First-principles data

- Ba₂TaO₃N [#63]: r2SCAN meta-GGA mh* along c 0.27 m_e, m*h,b 0.69 m_e
- Rb₂Cd₂PoO₆ [#12]: r2SCAN meta-GGA m*h,b 2.6 m_e, effective mass of holes at 8° to the a-axis 8.1 m_e, hole effective mass mh* at 8° from the (001) normal 31 m_e
- Rb₃Cd₂CrCl₉ [#12]: r²SCAN+U+rVV10 effective mass of holes at 12° to the a-axis 0.65 m_e, m*h,b 3.2 m_e, hole effective mass mh* at 12° from the (001) normal 3.5 m_e
- BaAs₂Se₄ [#9]: r²SCAN+rVV10 effective mass of holes at 7° to the a-axis 0.89 m_e, m*h,b 1.0 m_e, hole effective mass mh* at 7° from the (001) normal 1.7 m_e
- Na₂TlYBr₆ [#146]: r²SCAN+rVV10 mh (∥ ab) 2.8 m_e, mh* along c 12 m_e
- SrSeO₃ [#11]: r2SCAN meta-GGA mh* along a 1.2 m_e, effective hole mass along the ab-plane normal 4.0 m_e, m*h,b 5.7 m_e
- Hg₃SiTe₂F₆ [#12]: r²SCAN+rVV10 m*h,b 0.78 m_e, hole effective mass mh* at 9° from the (001) normal 1.0 m_e, effective mass of holes at 9° to the a-axis 1.7 m_e
- BaZnTeO₅ [#15]: r2SCAN meta-GGA hole effective mass mh* at 11° from the (001) normal 2.5 m_e, m*h,b 3.3 m_e, effective mass of holes at 11° to the a-axis 4.9 m_e
- 2H-CrS₂ [#194]: r²SCAN+rVV10 mh (∥ ab) 5.5 m_e, mh* along c 6.0 m_e
- Cs3Ac(AsO4)2 [P-3m1]: r2SCAN meta-GGA mh (∥ ab) 6.6 m_e, mh* along c 12 m_e
- C16H2Br2F10N4 [P-1]: r²SCAN+rVV10 effective mass of holes at 5° to the a-axis 1.1 m_e, hole effective mass mh* at 5° from the b* axis 8.2 m_e
- LuBiO₃ [#161]: r2SCAN meta-GGA mh (∥ ab) 3.2 m_e, mh* along c 3.6 m_e
- Ag₃AlS₃ [#14]: r2SCAN meta-GGA effective mass of holes at 20° to the a-axis 0.41 m_e, m*h,b 1.1 m_e, hole effective mass mh* at 20° from the (001) normal 1.7 m_e
- AgF2 [I4/mcm]: r2SCAN meta-GGA mh (∥ ab) 3.2 m_e, mh* along c 7.6 m_e
- BaBiAsO₆ [#149]: r2SCAN meta-GGA mh (∥ ab) 6.2 m_e, mh* along c 5.7 m_e
- Cs2Cu2Sb2Se5 [P-1]: r²SCAN+rVV10 mh* along a 0.48 m_e, hole effective mass at 5° from the c axis 28 m_e
- C₁₁H₁₄ClN₃O₂S [#2]: r²SCAN+rVV10 effective mass of holes at 4° to the a-axis 1.9 m_e, hole effective mass mh* at 12° from the b* axis 7.7 m_e
- BaCe(AsO4)2 [P-3]: r2SCAN meta-GGA mh (∥ ab) 4.9 m_e, mh* along c 4.4 m_e
- CCl₃F [#61]: r²SCAN+rVV10 mh* along a 2.6 m_e, m*h,b 3.0 m_e, mh* along c 30 m_e
- CsHgF₄ [#15]: r2SCAN meta-GGA effective mass of holes at 5° to the a-axis 14 m_e, m*h,b 48 m_e
- Fr₄MnSb₂Cl₁₂ [#166]: r²SCAN+U+rVV10 mh (∥ ab) 1.0 m_e, mh* along c 32 m_e
- CsAcF₄ [#123]: r2SCAN meta-GGA mh (∥ ab) 3.8 m_e, mh* along c 27 m_e
- Na2UTiN4 [P2/m]: r2SCAN meta-GGA effective mass of holes at 5° to the a-axis 0.75 m_e, m*h,b 0.91 m_e, hole effective mass mh* at 5° from the (001) normal 4.0 m_e
- KCrP₂S₇ [#5]: r2SCAN meta-GGA hole effective mass along a direction 8° from [101] 2.1 m_e, hole effective mass along a direction 24° from [101̄] 6.1 m_e, m*h,b 16 m_e
- BaWO₄ [#14]: r2SCAN meta-GGA effective mass of holes at 2° to the a-axis 5.0 m_e, m*h,b 6.5 m_e, hole effective mass mh* at 2° from the (001) normal 14 m_e
- NaSnSbTe₃ [#156]: r²SCAN+rVV10 mh (∥ ab) 0.51 m_e, mh* along c 0.72 m_e
- Sr₂Ti₁₃O₂₂ [#5]: r²SCAN+U hole mass 3° off the bc-plane normal 7.9 m_e, m*h,b 12 m_e, hole effective mass at 3° from the c axis 16 m_e
- IrAsS [Pmn21]: r2SCAN meta-GGA m*h,b 0.43 m_e, mh* along a 0.51 m_e, mh* along c 0.71 m_e
- Cs₄V₂S₇ [#12]: r²SCAN+rVV10 hole effective mass mh* at 21° from the (001) normal 0.43 m_e, m*h,b 1.2 m_e, hole effective mass along a direction 8° from [101̄] 8.3 m_e
- BaSrTe₂ [#123]: r²SCAN+rVV10 mh (∥ ab) 0.63 m_e, mh* along c 0.65 m_e
- Na₂BeGe₂O₆ [#43]: r2SCAN meta-GGA m*h,b 11 m_e, mh* along a 17 m_e, mh* along c 20 m_e
- PbPtCrO6 [P-31c]: r2SCAN meta-GGA mh (∥ ab) 4.0 m_e, mh* along c 7.2 m_e